Calculated properties

1. Si [No. 227], one-dimensional strain normal to (100), laterally clamped: HSE06 on r²SCAN geometries (remark: on a coarse k-mesh that may miss the band edges) band gap at the r2SCAN maximum stress 0.00 eV